First-principles data

| Compound | System | Method | Remark | Result |
|---|---|---|---|---|
| the gas-phase ligand exchange Pt(CH3)2(CO)2 + BH3 → PtH(CH3)(CO)2 + BH2CH3 | - | PW6B95-D3(BJ)//ωB97X-D3(BJ) | not checked against measurements | heat of reaction ΔH at 298 K -58.6 kJ mol⁻¹ |
| (Lu, F)-codoped TiO2 in the α-PbO2 structure (1 Lu_Ti + 1 F_O in 8 f.u.) | most stable arrangement identified, cell fully relaxed at 0 GPa | HSE06 on r2SCAN+rVV10 geometries | the same calculation in r2SCAN+rVV10 missed its lab check; these methods wrongly put other TiO2 phases below rutile; the α-PbO2-type cell's phonons weren't tested | energy difference ΔE relative to the rutile structure -8.4 meV per formula unit |
| amorphous In-Ga-Zn-O (In:Ga:Zn = 10:1:1) | O atom (bonded to 3 In and 1 Zn at 2.04 to 2.41 Å), defect-free, melt-quenched sample 3 | r2SCAN | such values missed their lab check; a learned potential made the glass | NQCC C_Q for ¹⁷O -1.36 MHz; ηQ 0.74 |
| layer of N adatoms on the (110) surface of CoAl with mixed Al-Co termination | supercell area of 0.91 nm² | rev-vdW-DF2 | not checked against measurements | E_form per adsorbate (mean, 1.1 nm⁻², N2(g) reference) -0.80 eV |